A neutral Pb interstitial in SrCaPb2Te4 [P2/m] (32-atom cell, from the pure elements) was studied in r²SCAN, where its defect formation enthalpy ΔHf equals 2.42 eV.